crystal; case; functional; remark; result
a free-standing (001) film of 6 cation layers cut from θ (C2/m) Al2O3; indexed on a 11.8 × 2.9 × 5.6 Å cell, 2×1 cell, with 1 × (O replaced by 2 F) on each face per 34 Å² cell; r²SCAN+rVV10; not checked against measurements; "energy change from the bare film (per O replaced by 2 F, taking up HF and giving off H2O, negative if favorable) -2.800 eV; change in ionisation energy from the bare film (from the bulk band edge, mean of both faces) -1.54 eV"
Si2Cl6 adsorbed on Ni/Si-terminated NiSi(111) precovered with 6.9 CO per nm²; 1.16 nm² cell; rev-vdW-DF2; "this method missed its lab check on clean surfaces; the surface itself rearranges"; "adsorption energy (negative if bound) -0.57 eV; change in adsorption energy from the clean surface (positive if weaker) -0.03 eV"
C_O-H complex near the a-Al₂O₃/a-InGaZn₄O₇ interface; 1.9 Å into the amorphous InGaZn4O7 from interface 1; HSE; "one site in one model; includes a wider rearrangement of the stack; an unsure charge correction; the passivant doesn't stay bonded at the defect; not checked against measurements"; "binding energy (positive if bound) relative to interstitial H 6.9 Å into the amorphous InGaZn4O7 (Fermi level at the VBM of amorphous InGaZn4O7) -0.50 eV; binding energy (positive if bound) relative to interstitial H 6.9 Å into the amorphous InGaZn4O7 (Fermi level at mid-gap of amorphous InGaZn4O7) -0.50 eV"
amorphous In-Ga-Zn oxide (In:Ga:Zn = 2:3:1); "O atom (bonded to 1 In and 2 Ga; 3.65 Å from the defect) at an O vacancy holding two H (charge +2; as one H on metal and a hydroxyl; the missing O was bonded to 1 In and 2 Ga; nearest metals Ga at 1.8 Å, In at 2.2 Å, Ga at 2.5 Å, Ga at 3.4 Å and Ga at 3.8 Å)"; r²SCAN; "such values missed their lab check; a learned potential made the glass"; "quadrupole coupling C_Q of ¹⁷O 3.99 MHz; field-gradient asymmetry η 0.52"